First-principles data

According to r2SCAN+rVV10, the reaction Si-OH + H2O → Si-OH + H2O of one molecule with one Si-OH bond in non-crystalline SiO2 with 1 mol of OH per 6 mol of Si (simulation cell Si36O75H6) (at one 1.62 Å bond picked for a low product, with the attacked Si bonded to 4 O, and the leaving O to 1 H and 1 Si at an angle of 116° to the bond, with the molecule beside it, before it reacts) (remark: the glass is a bond-switching model) has a distance between the attacked Si and the leaving O of 1.67 Å, a Si–O distance (attacked atom to the molecule's O) of 1.95 Å, an O(molecule)–H(transferred) distance of 0.98 Å and a distance between the leaving-group oxygen and the transferring hydrogen of 2.60 Å. At the r2SCAN+rVV10 level, perovskite SrTiO3 with 3 Ba for Sr in 4 formula units (lowest arrangement found, (110) film at -2% biaxial strain, space group Pmm2) (remark: not checked against measurements; for one orientation of the dopants) shows an average length of the bonds to barium of 2.792 Å, a shortest Ba bond length of 2.740 Å, an effective coordination number (ECN) of barium of 11.9, a maximum Ba displacement from the ideal position of 0.08 Å, an average length of the bonds to strontium of 2.752 Å and a shortest Sr bond length of 2.693 Å. At the HSE06 on r2SCAN geometries level, an O atom (bonded to 2 In and 1 Ga at 1.88 to 2.13 Å) in amorphous In-Ga oxide (In:Ga = 1:2) (defect-free, quenched sample 2) (remark: such values missed their lab check; a learned potential made the glass) shows a ¹⁷O quadrupolar coupling constant C_Q of 5.11 MHz. According to DD-RSH-CAM, the point defect Mg_i in tetragonal PbTiO3 (remark: a lower state may be missing; this method missed its lab check) has an E(2+/+) - E_VBM of 2.69 eV and an E_CBM - E(2+/+) of 1.19 eV. According to r2SCAN+rVV10, Sr and Ge co-doped wurtzite AlN (8.33% and 8.33% of cation sites, respectively) (zero stress, one Al40Sr4Ge4N48 special quasirandom structure (SQS)) has a V per cation of 22.20 Å³, a c/a of 1.608 and an internal parameter u averaged over the cell of 0.3812. According to HSE06, a substitutional nitrogen impurity (N_O) in low-density (5.53 g cm⁻³) amorphous InGaZnO4 (E_F = E_C, μ = ½E(N2) and ½E(O2), site with original d(O–Ga) = 1.86 Å, d(O–Zn) = 1.96 Å, d(O–In) = 2.11 Å) (remark: a learned potential made the glass; not checked against measurements, and a related check on crystals missed; a single hole may be bound too weakly; one site in one model) has an energy of formation for charge state 0 of 4.48 eV. According to HSE06 on r2SCAN geometries, an O atom (bonded to 1 In and 3 Zn; 3.44 Å from the defect) at an O vacancy (charge 0; the missing O was bonded to 1 In and 4 Zn; nearest metals Zn at 1.7 Å, Zn at 1.7 Å, In at 2.3 Å, Zn at 2.3 Å and Zn at 2.4 Å) in In-Zn-O in the amorphous phase (In:Zn at. ratio 1:5) (remark: such values missed their lab check; a learned potential made the glass; it may ionize in a larger cell) has a ¹⁷O quadrupolar coupling constant C_Q of 1.52 MHz. At the ωB97M-V//r2SCAN+rVV10 level, SiH2(NEt2)2 adsorbed on hydroxylated bixbyite Y2O3(111), with 3.1 bridging OH per nm² (adsorbed as the whole molecule, 0.52 per square nanometre) (remark: not checked against measurements) shows an adsorption energy E_ads (negative = exothermic) of -2.15 eV. According to LDA, AlN, layered hexagonal, buckling suppressed by constraint, cation-site dopants Ca (8.33%) and Si (8.33%) (wz (0001) in-plane lattice, ε_∥ = +1%, 1 SQS, Al40Ca4Si4N48) (remark: not checked against measurements) has a total energy relative to the wurtzite-structure film of 349.1 meV per formula unit. At the r2SCAN+rVV10 level, a full inhibitor layer of pivalic acid (bound by tBuCOOH + OH* → C5H9O2* + H2O) on amorphous Al2O3 with 7.2 OH/nm² (grafting density 3.6 molecules/nm², 1.11 nm² simulation cell) (remark: one patch of a glass that a learned potential made; the slab has a lower form) shows a widest pinhole diameter upon removal of the most weakly adsorbed molecule of 4.2 Å, a fractional surface coverage by the molecules' van der Waals spheres of 0.96, a maximum opening diameter of 0.8 Å and an average adsorbate height above the surface (to the top atom of each molecule) of 3.6 Å. At the GGA-PBEsol level, Li2Ga in Cmcm (r2SCAN structure, axes c < a < b) shows an a-axis ρ₀λ figure of merit in the constant-mean-free-path approximation of 16.4 ×10⁻¹⁶ Ω m², a b-axis ρ₀λ figure of merit in the constant-mean-free-path approximation of 20.0 ×10⁻¹⁶ Ω m², a resistivity–mean free path product for transport along c, constant-λ approximation of 11.5 ×10⁻¹⁶ Ω m² and a ρλ product (constant mean free path, from the direction-averaged conductivity) of 15.2 ×10⁻¹⁶ Ω m². According to transition-state theory on PBE0-D3(BJ) with Lindemann falloff, the gas-phase reaction Al(CH3CH(CH3)O)(N(CH3)2)2 → Al(CH3CH(CH2)O)(N(CH3)2) + HN(CH3)2 (remark: the same calculation in ωB97M-V missed its lab check on main-group rates; the saddle lies below the separated products) has a log10 k(T, p) in s⁻¹ for T = 300 °C, p = 100 Pa, bath gas N2 of -1.2. At the r2SCAN+rVV10 level, aniline adsorbed on fluorinated monoclinic HfO2(001), with 7.6 bridging F per nm² (adsorbed as the whole molecule, 0.95 per square nanometre) (remark: one of several forms of this termination; the surface is metastable, as it has a lower form) shows a deformation energy of the substrate of 0.25 eV, a deformation energy of the adsorbate of 0.07 eV, an interaction energy between the deformed adsorbate and the deformed surface of -1.95 eV and a non-local dispersion part of the adsorption energy of -0.43 eV. At the a mean-field microkinetic model on rev-vdW-DF2 (worse than guessing on published processes) level, thermal ALD of MoSi2 on Si-terminated tetragonal MoSi2(112) using MoI4 and then Si3H8 (doses: 10 Pa for 2 s then 100 Pa for 10 s, with 5 s purges) (remark: this model missed its lab check; growth from the precursor alone may be false; some by-products' volatility is assumed; saturation is unsure, as dense layers rebuild the surface; rests on which adsorbates are assumed to crowd each other; the precursor may go on decomposing, so the real window may end far lower; the film may be impure; a dose's limit may be the assumed depth at some temperatures) shows a lower limit of the ALD temperature window (scanned from 50 to 400 °C) of 150 °C and an atomic layer deposition window, upper temperature (scanned 50–400 °C) of 375 °C. According to scalar-relativistic Hartree-Fock, an isolated neutral Mo–Bi atom pair (ΔE = E_pair − ΣE_atom, lowest electronic state identified) (remark: not checked against measurements) has a potential energy of interaction with the atoms 0.9 Å apart of 482.0 eV, a potential energy of interaction with the atoms 1 Å apart of 310.0 eV and a potential energy of interaction with the atoms 1.1 Å apart of 206.2 eV. At the optB86b-vdW on r2SCAN geometries level, the point defect Si_Al in cubic Al3Sc in Pm-3m (remark: not checked against measurements) shows a defect formation energy of dissolved Si, chemical potentials fixed by bulk Si and bulk Al of 0.31 eV.